Task: estimate the r2SCAN on a learned potential's paths result for Sb migration by the vacancy mechanism in TaSbO4 in Pnna (charge: 3, path: the easiest).
Answer: migration barrier 1.75 eV

Q: What does DFT (r2SCAN) give for a (001)-oriented ordered Sr0.5Ca0.5Ge surface in Pmc21 (Sr termination above Ge)?
A: The work function is 2.23 eV.

Task: estimate the DD-RSH-CAM result for O vacancy in Bi2Ti4O11 in C2/c (site 8f at 0.18 0.26 0.72) (remark: further charges may be stable).
Answer: transition level above valence band (+2/0) 3.16 eV and transition level below conduction band (+2/0) 1.30 eV

Q: What does hybrid DFT (HSE06) give for a random solid solution of Be0.25Zn0.75SiN2 in Pna21?
A: The calculated band gap with spin-orbit coupling is 5.39 eV, the calculated least direct gap is 5.63 eV and the calculated gap bowing is 1.50 eV.

Task: estimate the hybrid DFT (HSE06) result for a (001)-oriented Ca2Fe7O11 surface in C2/m (O termination above Fe, from the bulk band edges).
Answer: electron affinity 4.46 eV

Task: estimate the r2SCAN+U result for a (10-14)-oriented AlTiV2O6 surface in R3 (O termination above 2 O).
Answer: mean surface energy 1.61 J/m², filled surface states above valence top 0.26 eV and mean tensile surface stress averaged over directions 1.9 N/m

Q: What does r2SCAN with HSE06 band edges give for a substitutional Nb impurity at the Hf site (NbHf) in Sr6CaHf(BO3)6 in R-3 (remark: further charges may be stable)?
A: The transition level above valence band (+1/0) is 3.43 eV, the transition level below conduction band (+1/0) is 3.03 eV, the transition level above valence band (0/-1) is 4.33 eV, the transition level below conduction band (0/-1) is 2.13 eV, the transition level above valence band (-1/-2) is 5.12 eV and the transition level below conduction band (-1/-2) is 1.34 eV.

Q: What does DFT (r2SCAN) give for a (101)-oriented Cr5B3 surface in I4/mcm (half a plane of B termination above Cr, B and Cr)?
A: The work function is 4.62 eV.
As measured, Cr5B3 (I4/mcm) has a work function of 2.74 eV (298 K).

Task: estimate the DFT (r2SCAN) result for a (130)-oriented Mo3NiB3 surface in Cmcm (2 B termination above Mo2B).
Answer: surface energy 3.04 J/m²

Q: What does r2SCAN+rVV10 give for a dilute P solute in Cu2GeTe3 in Imm2 (remark: it replaces Te; with a chemical potential of -0.14 eV for the replaced atom)?
A: The heat of solution from its element is -0.15 eV.

Task: estimate the hybrid DFT (HSE06) result for a substitutional Si impurity at the Hf site neighboring a substitutional La impurity at the Hf site (SiHf–LaHf) in ordered Hf0.5Zr0.5O2 in Pc (ordered alloy) (remark: La_Hf–Si_Hf(-1) can rearrange into a lower defect; some electrons of La_Hf–Si_Hf(-3) may be the host's own).
Answer: transition level above valence band (-1/-3) 5.24 eV and transition level below conduction band (-1/-3) 0.34 eV

Task: estimate the hybrid DFT (HSE06) result for the (31-42) surface of Sr6ScGa(BO3)6 in R-3 (ending in SrO (out of Sr2B3O4) over half a plane of O, half a plane of O, SrB3O3 (out of Sr2B3O4) and SrO, from the bulk band edges).
Answer: ionization potential 6.74 eV

Task: estimate the DFT (r2SCAN) result for an excess electron self-trapped as a small polaron in zinc tetraphosphide (ZnP4) in P41212 (remark: no self-trapped carrier was found).
Answer: trapping energy 0.00 eV

Q: What does r2SCAN with HSE06 band edges give for a vacancy on the Se sublattice (VSe) in ordered MgSe0.5S0.5 in R-3m (remark: further charges may be stable)?
A: The zero phonon line (hole capture at charge +1) is 2.05 eV, the relaxation energy (hole capture at charge +1) is 0.87 eV, the mean phonon energy (hole capture at charge +1) is 31 meV, the lower bound on the Huang Rhys factor (hole capture at charge +1) is 27.6, the classical barrier to nonradiative capture (hole capture at charge +1) is 0.40 eV and the emission peak if radiative (hole capture at charge +1) is 1.18 eV.

Q: What does DFT (r2SCAN) give for the (121) surface of WNi4 in I4/m (ending in WNi4 over WNi4)?
A: The tensile surface stress averaged over directions is 3.0 N/m.

Q: What does hybrid DFT (HSE06) give for a (100)-oriented Ba7Fe(BO3)6 surface in P-1 (B termination above O, from the bulk band edges)?
A: The electron affinity is 4.30 eV.

Task: estimate the r2SCAN with HSE06 band edges result for a vacancy on the Se sublattice (VSe) in chalcopyrite silver gallium diselenide (optimal growth conditions for forming the defect).
Answer: formation energy with Fermi level at valence band top (charge +2) 0.77 eV, formation energy with Fermi level at valence band top (charge +1) 1.92 eV, formation energy with Fermi level at valence band top (charge 0) 1.90 eV, formation energy with Fermi level at valence band top (charge -1) 2.88 eV and formation energy with Fermi level at valence band top (charge -2) 4.38 eV

Q: What does r2SCAN+rVV10 with HSE06 band edges give for interstitial Te in TeSe2 in R-3m (in the growth that favours it most) (remark: further charges may be stable)?
A: The formation energy with Fermi level at valence band top (charge +4) is -0.35 eV, the formation energy with Fermi level at valence band top (charge +3) is 0.04 eV, the formation energy with Fermi level at valence band top (charge +2) is 0.44 eV, the formation energy with Fermi level at valence band top (charge +1) is 0.85 eV and the formation energy with Fermi level at valence band top (charge 0) is 1.25 eV.

Q: What does r2SCAN+rVV10 give for a (110)-oriented anti-Ruddlesden–Popper Ca4Bi2O surface (half a plane of Ca termination above Ca2Bi2O, from the bulk band edges)?
A: The electron affinity is 1.50 eV.

Q: What does r2SCAN+rVV10 give for a (103)-oriented Sr6Bi3O2 surface in I4/mmm (Bi termination above 2 Sr)?
A: The tensile surface stress averaged over directions is 0.4 N/m.

Q: What does hybrid DFT (HSE06) give for Cr interstitial migration in zinc-blende indium(III) phosphide in F-43m (q=+1, unpaired electrons: 5)?
A: The migration barrier (in all three dimensions) is 0.73 eV.

Task: estimate the r2SCAN+rVV10 result for the (001) surface plane of cesium tetraiodomercurate(II) (Cs2HgI4) in P21/m (Cs termination above I, from the bulk band edges).
Answer: ionization potential 5.23 eV

Q: What does DFT (r2SCAN) give for a (010)-oriented Cs2Li2GeO4 surface in P-1 (CsO termination above Li)?
A: The outer atoms move out from slab middle (Cs) is -0.41 Å and the outer atoms move out from slab middle (O) is -0.07 Å.

Q: What does r2SCAN+rVV10 give for a self-trapped hole polaron in Ag2InGaSe4 in I-4 (remark: no self-trapped carrier was found)?
A: The trapping energy is 0.00 eV.

Task: estimate the r2SCAN with HSE06 band edges result for a substitutional Eu impurity at the La site (EuLa) in BaLa2ZnO5 in I4/mcm.
Answer: zero phonon line (hole capture at charge -1) 2.73 eV, relaxation energy (hole capture at charge -1) 0.78 eV, mean phonon energy (hole capture at charge -1) 47 meV, lower bound on the Huang Rhys factor (hole capture at charge -1) 16.4, classical barrier to nonradiative capture (hole capture at charge -1) 1.22 eV and emission peak if radiative (hole capture at charge -1) 1.95 eV

Task: estimate the DFT (r2SCAN) result for a (001)-oriented LaRhC2 surface in P41 (half a plane of La termination above C).
Answer: work function 2.32 eV

Q: What does hybrid DFT (HSE06) give for the (10-1) surface of MnIn2Zr2S6 in C2/m (ending in 3 S over MnIn2Zr2, from the bulk band edges)?
A: The electron affinity is 3.65 eV.

Task: estimate the DFT (r2SCAN) result for P interstitial migration in zinc-blende ZnSe in F-43m (q=+1).
Answer: migration barrier (in all three dimensions) 0.73 eV

Task: estimate the r2SCAN with HSE06 band edges result for a substitutional C impurity at the As site (CAs) in Zn2Si2SbAs3 in C2 (2b position, fractional coordinates 0, 0.76, 0.5).
Answer: transition level above valence band (0/-1) 0.02 eV and transition level below conduction band (0/-1) 1.36 eV

Task: estimate the DFT (r2SCAN) result for a random solid solution of NiSiGe (Ge fraction 0.75) in Pnma.
Answer: mixing energy 7.2 meV/atom, interaction parameter 0.076 eV per shared site, density 7.71 g/cm³ and volume above Vegard's law 0.1 %

Q: What does DFT (r2SCAN) give for a (11-20)-oriented Mn3FeSi4 surface in R3 (half a plane of Si termination above MnSi and, on the other side, half a plane of Si termination above Si and FeSi)?
A: The mean surface energy is 1.87 J/m² and the mean tensile surface stress averaged over directions is 1.1 N/m.

Q: What does DFT (r2SCAN) give for the (001) surface of LaPtAl in Pnma (ending in La over Pt)?
A: The work function is 2.75 eV.